Simulation summary

Mn at the coincidence-site interface formed by joining Ir(111) to Ti(0001), area per solute 1.02 nm², surface cell ratio 16:13, relative rotation 13.9°, residual Ti strain 2.7% / 2.7%; RPBE (remark: the same calculation in r2SCAN missed its lab check; an idealized interface, with no sites tried inside the Ti; the interface's composition is only metastable; a lower structure may exist; the conductor would break within itself first); Rice-Wang change in cleavage work per impurity atom (negative when embrittling), impurity left on the Ti side of the cleaved interface 1.23 eV
Mn at the Ir/TaN coincidence phase boundary, (111) plane of Ir against the Ta-terminated (0001) plane of WC-type TaN, one solute atom per 1.02 nm², with TaN strained 2.7% and 2.7% to fit a 16:13 surface-cell match at 13.9° rotation; RPBE (remark: the same calculation in r2SCAN missed its lab check; an idealized interface, with no sites tried inside the TaN; the conductor would break within itself first); Δ(2γ_int) per solute atom in the Rice-Wang model, solute on the TaN fracture surface (negative = embrittling) 0.78 eV
interfacial Ag in the Rh(111)/Si3N4(0001) coincidence interface (beta polymorph of Si3N4), one solute atom per 1.56 nm², with Si3N4 strained 2% and 2% to fit a 25:3 surface-cell match at 30° rotation; DFT (PBEsol) (remark: the same calculation in r2SCAN missed its lab check; an idealized interface, with no sites tried inside the Si3N4; the fracture surfaces are metastable; includes a transfer of charge that parted faces wouldn't have); Δ(2γ_int) per solute atom in the Rice-Wang model, solute on the Si3N4 fracture surface (negative = embrittling) 0.51 eV
Ti substituting for Al at the Σ9 (221)[1-10] symmetric tilt grain boundary in CsCl-type RuAl, one solute atom per 0.80 nm²; RPBE (remark: not checked against measurements; the fracture surfaces are metastable); ΔW_sep per solute atom (Rice-Wang), solute at the most stable site of either fracture surface, negative for embrittlement -0.05 eV
F in an interstitial site at the commensurate Al3Sc(111)/TaN(0001) interface, TaN in the WC-type structure with N termination, one solute atom per 0.87 nm², with TaN strained -1.6% and -1.6% to fit a 1:4 surface-cell match at 0° rotation; RPBE (remark: the same calculation in r2SCAN missed its lab check; an idealized interface, with no sites tried inside the TaN; the fracture surfaces are metastable; the conductor would break within itself first); Δ(2γ_int) per solute atom in the Rice-Wang model, solute on the Al3Sc fracture surface (negative = embrittling) -1.61 eV
Sc at the coincidence interface of Mo(110) with Ru(0001), one solute atom per 1.05 nm², matched at 15:16 surface cells, rotated by 24.7°, Ru strained by 3% and 0.9%; r2SCAN meta-GGA (remark: this method missed its lab check; an idealized interface, with no sites tried inside the Ru); Rice-Wang change in cleavage work per impurity atom (negative when embrittling), impurity left on the Ru side of the cleaved interface -0.91 eV; ΔW_sep (solute on the Ru fracture surface) -0.14 J m-2
Be at the Σ9 (114)[1-10] symmetric tilt grain boundary in bcc Mo, one solute atom per 0.84 nm²; r2SCAN meta-GGA (remark: only its sign was checked against measurements); ΔW_sep per solute atom (Rice-Wang), solute at the most stable site of either fracture surface, negative for embrittlement -0.30 eV; solute-induced change in work of separation, with the solute at its most stable site on either fracture surface -0.06 J m-2
Si at the Σ13 (431)[-111] symmetric tilt grain boundary in fcc Cu, 1 solute atom per 0.98 nm²; DFT (PBEsol) (remark: only its sign in r2SCAN was checked against measurements); solute-induced change in the work of separation per solute atom in the Rice-Wang model, solute staying where cleavage leaves it (negative = embrittling) -0.05 eV